DFT results

[Ce(C2HO4)(H2O)8]³⁺(aq), capped square antiprismatic, singlet, ligand bound by 1 carboxyl O, protonated at carboxyl O; ligand, in any protonation state: oxalate | ωB97M-V/SMD//B3LYP-D4 with no outer waters | WBI of the Ce–O bond to the ligand's carboxyl group 0.89 | lowest Ce–H2O bond order (Wiberg) 0.38 | WBI_max(Ce–OH₂) 0.45